Simulation summary

DFT (PBEsol) gives InAlO3 (space group R3) an a-axis length of 5.090 Å and a c of 14.94 Å.
r2SCAN meta-GGA gives a free-standing 2D crystal of NaTaOCl4 an a-axis length of 3.848 Å, a b-axis lattice constant of 6.856 Å and a thickness between the outermost atoms of 3.671 Å.
r²SCAN+D3(BJ) predicts that Pt5S4Se5Te (space group P3m1) has an a-axis length of 3.684 Å and a c of 26.05 Å.
HSE06 hybrid DFT predicts that a P_Mg center in calcium titanate-type MgAl2O4 (dopant: P, 10%) has an a-axis length of 2.778 Å, a b-axis lattice constant of 9.190 Å, a c of 9.452 Å, a mean distance between the dopant and its 6 nearest neighbours of 2.283 Å and a volumetric strain based on volume per atom of 1.562 %.
HSE06 hybrid DFT predicts that a free-standing 2D crystal of WSTe has an a-axis length of 3.339 Å, a b-axis lattice constant of 5.742 Å and a thickness between the outermost atoms of 3.685 Å.
HSE06 hybrid DFT gives a Re_Ge center (site 1 of 3) in CaGe2O5 (space group P-1) (on 1 of 8 sublattice sites) an a-axis length of 5.583 Å, a b-axis lattice constant of 5.459 Å, a c of 6.999 Å, a mean distance between the dopant and its 6 nearest neighbours of 2.008 Å and a volumetric strain based on volume per atom of 2.363 %.
r2SCAN meta-GGA predicts that Pd8InGa2 (space group Immm) has an a-axis length of 4.072 Å, a b-axis lattice constant of 6.880 Å and a c of 12.20 Å.
r²SCAN+D3(BJ) predicts that SnSTe (space group P21/c) (remark: doubtful: two programs disagree under rev-vdW-DF2) has an a-axis length of 7.414 Å.
DFT (PBEsol) gives an Al_Ni center in MnFeNi2 (space group P4/mmm) (on 1 of 16 sublattice sites) an a-axis length of 3.485 Å, a c of 3.587 Å, a mean distance between the dopant and its 12 nearest neighbours of 2.522 Å and a volumetric strain based on volume per atom of 0.752 %.
DFT (PBEsol) predicts that Rb substituting for K in KTlCl2 (space group R3m) (1 in 7) has an a-axis length of 4.354 Å, a c of 22.92 Å, a mean distance between the dopant and its 6 nearest neighbours of 3.202 Å and a volumetric strain based on volume per atom of 1.117 %.
rVV10 gives a Pb_Sc center (3-fold site) in Sc2Ge3S3Te3 (space group R3m) (on 1 of 6 sublattice sites) an a-axis length of 4.004 Å, a c of 62.77 Å, a mean distance between the dopant and its 3 nearest neighbours of 2.847 Å and a volumetric strain based on volume per atom of 1.708 %.
r2SCAN meta-GGA predicts that a Pt_Cu center (9-fold site) in Zr3Cu4Ge2 (space group P31m) (on 1 of 12 sublattice sites) has an a-axis length of 6.444 Å, a c of 4.019 Å, a mean distance between the dopant and its 9 nearest neighbours of 2.615 Å and a volumetric strain based on volume per atom of 1.424 %.
r2SCAN meta-GGA gives Cs2NbSeCl5 (space group I4mm) an a-axis length of 7.412 Å and a c of 10.53 Å.
DFT (PBEsol) predicts that Cd5Zn2Se2Te5 (space group R3m) has an a-axis length of 4.407 Å and a c of 75.93 Å.
DFT (PBEsol) gives a Sb_Si center (site 1 of 3) in TiCo6Si6 (space group P-31m) (on 1 of 18 sublattice sites) an a-axis length of 4.835 Å, a c of 7.471 Å, a mean distance between the dopant and its 6 nearest neighbours of 2.435 Å and a volumetric strain based on volume per atom of 2.125 %.
rVV10 gives Gd substituting for In (site 1 of 2) in In3Te4 (space group R-3m) (1 in 12) an a-axis length of 4.412 Å, a c of 40.88 Å, a mean distance between the dopant and its 6 nearest neighbours of 3.146 Å and a volumetric strain based on volume per atom of 1.465 %.
r2SCAN meta-GGA predicts that a Ti_Cd center in rock-salt CdS (space group Fm-3m) (on 1 of 27 sublattice sites) has an a-axis length of 5.446 Å, a mean distance between the dopant and its 6 nearest neighbours of 2.580 Å and a volumetric strain based on volume per atom of -0.419 %.
r2SCAN meta-GGA predicts that GeO2 (space group Ima2) has an a-axis length of 10.90 Å, a b-axis lattice constant of 8.323 Å and a c of 5.085 Å.
r2SCAN meta-GGA predicts that a P_V center in paramontroseite VO2 (on 1 of 8 sublattice sites) has an a-axis length of 9.241 Å, a b-axis lattice constant of 2.839 Å, a c of 4.726 Å, a mean distance between the dopant and its 6 nearest neighbours of 1.725 Å and a volumetric strain based on volume per atom of -2.095 %.
r2SCAN meta-GGA gives a H_O center (4-fold site) in CaCu2O3 (space group Pmmn) (dopant: H, 16.7%) an a-axis length of 4.060 Å, a b-axis lattice constant of 10.02 Å, a c of 3.465 Å, a mean distance between the dopant and its 2 nearest neighbours of 1.634 Å and a volumetric strain based on volume per atom of -3.695 %.
r2SCAN meta-GGA predicts that a Rb_Ba center in Ba3NiO4 (space group R-3c) (on 1 of 12 sublattice sites) has an a-axis length of 7.850 Å, a c of 16.70 Å, a mean distance between the dopant and its 7 nearest neighbours of 2.951 Å and a volumetric strain based on volume per atom of 0.720 %.
r2SCAN meta-GGA gives a Pd_Ir center in IrO2 (space group P42/mnm) (on 1 of 8 sublattice sites) an a-axis length of 4.495 Å, a c of 3.159 Å, a mean distance between the dopant and its 6 nearest neighbours of 2.023 Å and a volumetric strain based on volume per atom of 0.279 %.
r2SCAN meta-GGA predicts that La2AsSb (space group R-3m) has an a-axis length of 4.499 Å and a c of 22.19 Å.
r2SCAN meta-GGA predicts that Ti substituting for V (site 2 of 2) in V4InC2As (space group P-6m2) (1 in 16) has an a-axis length of 3.066 Å, a c of 12.40 Å, a mean distance between the dopant and its 3 nearest neighbours of 2.089 Å and a volumetric strain based on volume per atom of 0.836 %.